BiTe in P-3m1, neutral Bi vacancy (site 1 of 3), 36-atom cell, Te-rich / MACE-MPA-0+D3(BJ) (machine-learned potential) / defect formation enthalpy ΔHf 0.81 eV
TaAsO5 in Pnma, neutral V(O) defect (site 1 of 4), 28-atom host supercell, chemical potentials taken from the elemental phases / PBE (remark: doubtful) / defect formation enthalpy ΔHf 2.31 eV
IrNi2Cu in Pmmm, (110) surface, 6.4 Å film / PBE / surface energy σ 1.87 J/m^2
MnCoF4 in Cmmm, (100) facet, slab thickness = 10.1 Å / r2SCANh (remark: not the ground state) / calculated Eg 1.54 eV